DFT results

With LAK on r2SCAN geometries, we obtain for an O atom (bonded to 2 In and 2 Zn; 3.75 Å from the defect) at interstitial H (charge +1; as a hydroxyl; nearest metals In at 2.6 Å, In at 2.7 Å, In at 2.8 Å, Ga at 2.8 Å and Zn at 2.9 Å) in a-InGaZnO4 cooled at a rate of 270 × 10¹² K/s (remark: such values missed their lab check; a learned potential made the glass; includes a lasting rearrangement of the glass) a ¹⁷O quadrupole coupling constant (C_Q) of 3.80 MHz.